DFT (r2SCAN) predicts that K replacing Al in aluminium arsenide has a shortest K–As separation, defect charge -2 of 2.82 Å and an off-centre displacement of the K atom at charge -2 of 1.02 Å.
DFT (r2SCAN) gives vanadium (V, which isn't a vacancy) on Ti's site next to a vacancy of Ti in C54 TiSi2 (Fddd) (in the lowest form on its migration path) (remark: a rival form or path lies close; not checked against measurements) a relaxation volume of -8.4 Å3.
ωB97M-V//r²SCAN+rVV10 predicts that the reaction InBr* + 2 F* → In vacancy + InF2Br(g) at a top In atom (originally bonded to 6 F) on (01-12) InF3 surface (1.17 nm² slab cell) (remark: not checked against measurements) has an energy cost of releasing the etch product from the surface into the gas phase of 4.49 eV.
DD-PBE0 gives the F dopant at the O site of amorphous Ga-Zn-O with cation ratio Ga:Zn = 1:1 (O site originally coordinated by two Ga (1.84, 1.89 Å) and one Zn (1.91 Å), Fermi level at the CBM, referenced to ½F2 and ½O2) (remark: a learned potential made the glass; not checked against measurements; one site in one model; includes a lasting rearrangement of the glass) an E_f (q = +1) of 0.50 eV and an E_f (q = -1) of -0.35 eV.
hybrid DFT (HSE06) predicts that F migration by the vacancy mechanism in rutile GeO2 (P42/mnm) (path: the lowest for long-range travel, on O's site, paired with a vacancy of O, charge +1) (remark: a rival form or path lies close; not checked against measurements) has a ΔV_m (> 0 if the migration barrier rises under compression) of 15.1 Å3, a strain derivative of the migration barrier for biaxial strain in the (001) plane (tensile positive) of -399 meV/% and a strain coefficient of the migration energy under uniaxial tension along [100] of -110 meV/%.
ωB97M-V//ωB97X-D3(BJ) gives the reactant complex of the gas-phase reaction MoO2Br2 + Si(NH2)(OSiH3)3 → MoO2(NHSi(OSiH3)3)Br + HBr (singlet; second reactant: a molecular model of an amino group on oxide; surface modeled: silicon oxynitride) (remark: not checked against measurements) an enthalpy minus the summed enthalpies of the isolated reactants, all at 298 K of -84.6 kJ mol⁻¹.
PBE0-D3(BJ)//ωB97X-D3(BJ) predicts that the dissociative (e,2e) reaction of gas-phase C3F6 leading to neutral CF3CCF2 and the F⁺ ion (parent molecule: hexafluoropropene) has a thermochemical onset at 0 K of 22.44 eV.
RPBE//r²SCAN+rVV10 gives F adsorbed on clean Mo(110), coverage 21.5 nm⁻² (0.84 nm² slab cell) (remark: a rebuilt layer, which a real surface needn't reach; r2SCAN+rVV10 missed its lab check on level shifts) a work function of 6.05 eV and a shift in work function (ΔΦ) caused by the surface modification of 1.67 eV.
LAK ΔSCF on r²SCAN geometries predicts that an O atom (of a hydroxyl; neighbours Ga at 1.88 Å (which has 4 O), Zn at 2.09 Å (5 O), Zn at 2.25 Å (5 O); H at 0.974 Å; 0.97 Å from the defect) at interstitial H (charge +1; as a hydroxyl; nearest metals Ga at 2.4 Å, Zn at 2.5 Å, Zn at 2.7 Å, Zn at 2.8 Å and Ga at 3.0 Å) in amorphous InGaZnO4 (remark: a learned potential made the glass; without the cell's charged background, about 0.2 eV higher per unit of positive charge) has an O 1s core-level binding energy shift relative to the O average in the defect-free film of 2.05 eV.
rev-vdW-DF2 gives cleavage of hydrogen from surface-bound CHC, with C2 and H both staying adsorbed, on θ-CuAl2(001) terminated by aluminum (remark: this method missed its lab check; the surface itself rearranges) an activation energy from the adsorbed reactant of 0.87 eV.
r²SCAN ΔSCF predicts that C replacing N in beta-trisilicon tetranitride (charge -1, on the N site with 3 Si at 1.73 to 1.74 Å, atom: C with 3 Si at 1.73 to 1.74 Å, part of the defect) (remark: such values missed their lab check) has a C 1s core-level binding energy shift relative to substitutional C on the Si site in charge state 0 of -9.00 eV, an initial-state C 1s binding-energy shift with respect to the C_Si defect with charge 0 of -8.77 eV and a final-state contribution to the C 1s core-level shift relative to C on the Si site in charge state 0 of -0.23 eV.
rev-vdW-DF2 gives atomic C on Si-terminated IrSi(011) (axes b < a < c) a q_Bader(ads) of -1.60 e, a change in work function due to adsorption of one adsorbate per 1.57 nm² of 0.06 eV and a highest harmonic vibrational frequency of the adsorbate of 751 cm⁻¹.
HSE06 on r²SCAN geometries gives H interstitial at the (111) intrinsic stacking fault in boron nitride (F-43m) (in the q = +1 charge state) (remark: not checked against measurements) a minimum segregation energy over sites in the planar fault, for the side of the polar fault on which the defect has the lower energy, negative if bound to the fault of -0.153 eV.
rev-vdW-DF2 gives the elementary step CHOH* → COH* + H* at the N/Ti-terminated (100) surface of TiN (remark: not checked against measurements) an energy change of the surface reaction, each species adsorbed on its own of 1.08 eV.
scalar-relativistic ωB97M-V gives the tin–lead neutral-atom pair in isolation (energies in the center-of-mass system, classical scattering by the repulsive branch of the lowest state identified) (remark: not checked against measurements) an elastic momentum-transfer cross section Q_m at 100 eV of 5.88 Å², an elastic momentum-transfer cross section Q_m at 300 eV of 3.93 Å², an elastic momentum-transfer cross section Q_m at 1000 eV of 2.30 Å² and an elastic momentum-transfer cross section Q_m at 3000 eV of 1.28 Å².
HSE06 ΔSCF on r²SCAN geometries predicts that interstitial Ta in alpha-Al2O3 (R-3c) (charge +3, atom: Al with 3 O at 1.76 Å, 2.5 Å from the defect) (remark: such values missed their lab check, which had only other elements) has an Al 2p XPS chemical shift relative to the defect-free host of -0.39 eV.
r²SCAN+rVV10 predicts that MeOH adsorbed on hydroxylated monoclinic HfO2(-111), with 2.3 terminal OH, 2.3 bridging OH and 2.3 H2O per nm² (molecular adsorbate, areal density 0.76 nm⁻²) has a total Bader charge summed over the adsorbate atoms, net of nuclear charge of 0.03 e and an E_vac(after adsorption) − E_vac(before adsorption) of -0.42 eV.
RPBE//r²SCAN+rVV10 gives the reaction O-SiMe3* + MoO2Cl2 → O-MoO2Cl* + SiMe3Cl (inhibitor's displacement; following O-H* + SiMe3(NMe2) → O-SiMe3* + HNMe2; the grafted Si is bonded to one O of the surface) on silanol-terminated SiO2(101) in the α-cristobalite structure, α_OH = 4.9 OH/nm² (single silanols only) (in-plane supercell area 1.63 nm²) (remark: not checked against measurements) an E_ads of the unreacted molecule (negative = bound) of 0.35 eV, an energy of reaction between isolated reactants and isolated products of 0.18 eV, a reaction energy from separated reactants to adsorbed products, before desorption of 0.68 eV and an E_des (product) of -0.50 eV.
r²SCAN+rVV10 predicts that wurtzite AlN doped with Sc (25% of all cation sites), with the dopants restricted to alternating c-planes (monodomain state, Al36Sc12N48 cell at its equilibrium lattice parameters) has a stiffness coefficient C11 of 332 GPa, a stiffness coefficient C12 of 139 GPa, a stiffness coefficient C13 of 127 GPa, a stiffness coefficient C33 of 271 GPa and a stiffness coefficient C44 of 96 GPa.
DFT-PBEsol gives the N-terminated rock-salt TaN(111) / Al-terminated θ-CuAl2(110) junction (stacking from bottom to top, 7:3 coincidence cell, strain ≤ 1.6%, close-packed rows rotated by 17° from one crystal to the next) (remark: the same calculation in r2SCAN missed its lab check; an idealized interface) a work of adhesion per unit area for CuAl2 atop TaN of 1.11 J/m2.
DFT (r2SCAN) gives interstitial W in 4H-SiC (P63mc) (net spin 1 μB at charge +1 and 0 μB at charge 0) (remark: such values missed their lab check) a relaxation energy in charge state +1, from the equilibrium geometry of charge state 0 of 0.41 eV, a HR factor, q = +1, starting at the q = 0 geometry of 9.5, an effective phonon energy ħΩ in charge state +1, along the +1/0 configuration coordinate of 37 meV, a relaxation energy in charge state 0, from the equilibrium geometry of charge state +1 of 0.39 eV, a HR factor, q = 0, starting at the q = +1 geometry of 7.8 and an effective phonon energy ħΩ in charge state 0, along the +1/0 configuration coordinate of 42 meV.
scalar-relativistic r²SCAN gives the beryllium–hafnium neutral-atom pair in isolation (energies in the center-of-mass system, collision at zero impact parameter, lowest state found) (remark: not checked against measurements) a closest-approach distance at 300 eV of 0.574 Å, a closest-approach distance at 1000 eV of 0.3829 Å and a closest-approach distance at 3000 eV of 0.2451 Å.
ωB97M-V without VV10//ωB97X-D3(BJ) predicts that gaseous ZnPh (name: phenylzinc) has a μ_tot of 0.07 D.
harmonic transition-state theory on r²SCAN+rVV10//rev-vdW-DF2 predicts that Al(CH3CH(CH2)CH3)Cl* → AlCl* + CH3CH(CH2)CH3* on the Al-terminated γ-TiAl(110) surface (remark: the same calculation in rev-vdW-DF2 missed its lab check on barriers; the slab's lower magnetic state isn't used) has a log10(k_1/s⁻¹), forward step, T = 200 °C of 8.1, a log10(k_1/s⁻¹), forward step, T = 300 °C of 8.8, a log10(k_1/s⁻¹), forward step, T = 400 °C of 9.3 and a log10 of the reverse rate constant in s⁻¹ at 300 °C, per site at unit coverages of 11.9.